mBJ predicts that PbMgS₂ [P3m1, trigonal] (constrained to the PbCdS₂ lattice) has a calculated band gap of 2.16 eV.

HSE06+D3(BJ) gives W₃Se₄STe [Cm, monoclinic] a calculated band gap of 1.43 eV.

In experiments on PdSe2 (orthorhombic, Pbca), the band gap is 0.4 eV (polycrystal, thermal gap, p-type). r²SCAN gives palladium diselenide [Pa-3, cubic] ([110]–[001] shear strain: +1.8%) a calculated band gap of 0.00 eV.

GW (G₀W₀@r2SCAN) gives PbZnTe₂ [R3m, rhombohedral] (biaxially strained by +2% in the (0001) plane, cell otherwise fixed) a calculated band gap of 1.24 eV.

SevenNet-l3i5+D3(BJ) (machine-learned potential) predicts that CsZnIrCl₆ [P312, trigonal] has a shear modulus (Hill average) of 7.66 GPa, a Young's modulus (Hill average) of 20.79 GPa, an elastic constant C11 of 43.56 GPa, an elastic constant C12 of 20.90 GPa, an elastic constant C13 of 16.33 GPa and an elastic constant C33 of 30.33 GPa.

GGA-PBEsol predicts that BeTiIrAl [F-43m, cubic] (remark: without LO-TO splitting) has a top optical phonon of 404 cm⁻¹.

PET-OMat-S (machine-learned potential) predicts that Mn₅Co₂Ni₅ [C2/m, monoclinic] (remark: without LO-TO splitting) has a top optical phonon of 266 cm⁻¹.

r²SCAN gives Mo₃Ag [Pm-3n, cubic] (constrained to the Mo₃Ir lattice) a density of states within about 0.2 eV of the Fermi level of 0.726 states/eV per atom.